First-principles data

Calculations on antisite Ga on the N sublattice in wurtzite gallium(III) nitride (No. 186) (q = +4) with r2SCAN yield a 3-atom average of the Ga net atomic charge (Bader) at 3.3 Å from the defect center of 1.61 e, a 3-atom average of the N net atomic charge (Bader) at 3.7 Å from the defect center of -1.58 e and a Q_N (Bader, single atom at r = 3.9 Å from the defect centre) of -1.60 e.